Calculated properties

adsorbed-state conversion of Hf(NH<sub>3</sub>)I<sub>2</sub> into Hf(NH<sub>2</sub>)(HI)I on (100)-oriented HfN with hafnium/nitrogen surface termination | r²SCAN+rVV10//rev-vdW-DF2 (remark: the same calculation in rev-vdW-DF2 missed its lab check; only an estimate, as no saddle converged) | reaction barrier measured from the adsorbed reactant: 1.67 eV
H<sub>2</sub>_ads → 2 H_ads on Mo(321) (preadsorbed acac, 2.4 nm⁻²), 1.67 nm² cell, acac: acetylacetonate | rev-vdW-DF2 (remark: this method missed its lab check on clean surfaces' barriers; it may split as it lands) | reaction barrier measured from the adsorbed reactant: 0.05 eV
reaction Ru(tmm)(CO)* → Ru(tmm)* + CO* on Al/Ru-terminated RuAl(110), tmm: trimethylenemethane | rev-vdW-DF2 (remark: this method missed its lab check) | reaction barrier measured from the adsorbed reactant: 0.25 eV
SiHCl(ads) → SiH(ads) + Cl(ads) on the Rh(100) surface | RPBE//rev-vdW-DF2 (remark: the saddle is mainly another motion than the bond's breaking) | reaction barrier measured from the adsorbed reactant: 0.01 eV
reaction AlH3(N(CH3)3)* → AlH2(N(CH3)3)* + H* on Al/Ni-terminated NiAl(110) precovered with 2.4 dmap per nm², 1.64 nm² cell, dmap: 1-dimethylamino-2-propoxide | optB88-vdW//rev-vdW-DF2 (remark: the same calculation in rev-vdW-DF2 missed its lab check on clean surfaces' barriers; the layer has a lower arrangement that the search missed) | reaction barrier measured from the adsorbed reactant: 0.11 eV
CH<sub>3</sub>CO(ads) → CH<sub>3</sub>C(ads) + O(ads) on the Ir(100) surface | RPBE//rev-vdW-DF2 | reaction barrier measured from the adsorbed reactant: 0.56 eV
dissociation of adsorbed N<sub>2</sub>H<sub>4</sub> into adsorbed NH<sub>2</sub>NH and H on Ru(10-15) with 1.8 preadsorbed ethylbenzene molecules per nm², 1.69 nm² cell, PhEt: ethylbenzene | optB88-vdW//rev-vdW-DF2 (remark: the same calculation in rev-vdW-DF2 missed its lab check on clean surfaces' barriers) | reaction barrier measured from the adsorbed reactant: 0.70 eV | reverse barrier referenced to the products adsorbed separately: 1.46 eV
reaction AlH(Me-amd)* → Al(Me-amd)* + H* on Al-terminated Ni2Al3(10-11), Me-amd: N,N'-dimethylacetamidinate | r²SCAN+rVV10//rev-vdW-DF2 (remark: the same calculation in rev-vdW-DF2 missed its lab check) | reaction barrier measured from the adsorbed reactant: 1.07 eV
the reaction MoH2* → MoH* + H* on Mo/Si-terminated tetragonal MoSi2(110) | optB88-vdW//rev-vdW-DF2 (remark: the same calculation in rev-vdW-DF2 missed its lab check) | reaction barrier measured from the adsorbed reactant: 0.95 eV
the reaction Co(CO)3* → Co(CO)2* + CO* on Si-terminated CoSi2(111) precovered with 2.7 Co per nm², 1.12 nm² cell | RPBE//rev-vdW-DF2 | reaction barrier measured from the adsorbed reactant: 0.12 eV
reaction NiCp2* → Ni(Cp)* + (Cp)* on Ni/Si-terminated NiSi(111) precovered with 5.2 Cl per nm², 1.54 nm² cell | optB88-vdW//rev-vdW-DF2 (remark: the same calculation in rev-vdW-DF2 missed its lab check on clean surfaces' barriers; the layer rearranges into a higher form than its reference, and a lower one may exist; the search may have missed a lower arrangement of the layer; DFT didn't follow the whole path) | reaction barrier measured from the adsorbed reactant: 1.47 eV
decomposition of adsorbed COH into adsorbed OH and adsorbed C on Al/Cu-terminated θ-CuAl<sub>2</sub>(101) | RPBE//rev-vdW-DF2 | reaction barrier measured from the adsorbed reactant: 0.14 eV
dissociation of adsorbed Si<sub>2</sub>H<sub>6</sub> into adsorbed SiH<sub>3</sub>SiH<sub>2</sub> and H on the Br-covered, Si-terminated NbSi<sub>2</sub>(10-12) surface (6.5 Br nm⁻²), 1.53 nm² cell | rev-vdW-DF2 (remark: this method missed its lab check on clean surfaces' barriers; the surface itself rearranges; an adsorbed state may be short-lived; the saddle has no imaginary mode on a rigid slab; DFT didn't follow the whole path) | reaction barrier measured from the adsorbed reactant: 0.57 eV
the reaction Si3H8* → SiH3SiH2SiH2* + H* on Si-terminated MnP-type RhSi(011) (axes b < a < c) | optB88-vdW//rev-vdW-DF2 (remark: the same calculation in rev-vdW-DF2 missed its lab check; it probably has a faster way to split) | reaction barrier measured from the adsorbed reactant: 0.01 eV | TS energy vs. gas-phase reactant: -0.87 eV
the reaction BF2* → BF* + F* on Pt(111) | optB88-vdW//rev-vdW-DF2 (remark: the same calculation in rev-vdW-DF2 missed its lab check) | reaction barrier measured from the adsorbed reactant: 1.41 eV
the reaction Al(N(CH3)2)I2* → Al(N(CH3)2)I* + I* on Al/Cu-terminated η2-CuAl(001) (axes b < c < a) | r²SCAN+rVV10//rev-vdW-DF2 (remark: the same calculation in rev-vdW-DF2 missed its lab check) | reaction barrier measured from the adsorbed reactant: 0.38 eV | TS energy vs. gas-phase reactant: -2.60 eV
the reaction SiH3CH3* → SiH2CH3* + H* on Si-terminated IrSi(011) (axes b < a < c) precovered with 5.1 F per nm², 1.57 nm² cell | r²SCAN+rVV10//rev-vdW-DF2 (remark: the same calculation in rev-vdW-DF2 missed its lab check on clean surfaces' barriers; it may split as it lands) | reaction barrier measured from the adsorbed reactant: 0.03 eV
H loss from Ti(CH<sub>3</sub>)Cl<sub>3</sub>* to form Ti(CH<sub>2</sub>)Cl<sub>3</sub>* and H* on the Si-terminated (111) facet of C54-type TiSi<sub>2</sub> already bearing 5.9 I adatoms per nm², 1.36 nm² cell | RPBE//rev-vdW-DF2 (remark: an adsorbed state may be short-lived; the layer has a lower arrangement that the search missed; the surface itself rearranges; the reactant is unbound in this method, so this means little) | reaction barrier measured from the adsorbed reactant: 2.67 eV